Formula & System & Method & Remark & Barrier for the same area of wall without the defect [eV] \\
\hline
N in place of O at the 180° domain wall on (21-30) in wurtzite ZnO & an IDB* with a kink every 2½ cells, whose step moves those kinks, charge -1, one defect per 89 Å² of wall & HSE06 on r2SCAN+rVV10 geometries & not checked against measurements & 0.486 \\
Y in place of Hf paired with a vacancy of O at the 180° domain wall on (110) in polar orthorhombic (Pca21) Hf0.5Zr0.5O2 & with the tetragonal pattern reversed and the polar layers in register, cations ordered in planes that alternate along c, charge +1, defect at (0, 0, 0) and (0.25, -0.25, 0.25) of the non-polar parent's cell, 3-fold O site, one defect per 74 Å² of wall, wall moving with oxygen crossing the cation plane & r2SCAN+rVV10 & not checked against measurements; depends on the cell's width & 0.245 \\
Si_Ga at the 180° (11-20) domain wall in wurtzite GaN & the armchair inversion boundary, charge +1, one defect per 114 Å² of wall, wall moving held flat & HSE06 on r2SCAN+rVV10 geometries & not checked against measurements & 2.262 \\
proton bound to O at the head-to-tail 90° domain wall on (011) in polar orthorhombic (Pca21) Hf0.5Zr0.5O2 & a twin that exchanges b and c, by the operation (a,c,b), cations ordered in planes that alternate along a, charge +1, defect at (0.25, 0.75, 0.75) of the non-polar parent's cell, 3-fold O site, one defect per 75 Å² of wall, wall moving with oxygen staying in its cation tetrahedron & r2SCAN+rVV10 & not checked against measurements & 0.067 \\